We ran r²SCAN with a full core hole on an O atom (neighbours Ga at 1.86 Å (which has 4 O), Zn at 1.98 Å (5 O), Ga at 2.09 Å (6 O), In at 2.39 Å (3 O); 3.49 Å from the defect) at an O vacancy (charge 0; the missing O was bonded to 1 In, 1 Ga and 2 Zn; nearest metals In at 1.5 Å, Ga at 1.8 Å, Zn at 2.2 Å, Zn at 2.7 Å and Ga at 3.5 Å) in amorphous InGaZnO$_4$ quenched at 3 K/ps (broadening width 1 eV, energies corrected to reproduce the experimental peak in ZnO) (remark: such values missed their lab check; a learned potential made the glass; includes a lasting rearrangement of the glass) and found that its X-ray absorption onset E$_{onset}$ at the O K edge (0.25 Mb criterion) is 532.45 eV, its O K-edge XAS centroid (528–548 eV) is 538.51 eV, its O K-edge XANES peak energy (peak 1 of 2) is 534.7 eV and its hν at the 2nd of 2 O K-edge absorption maxima is 539.5 eV.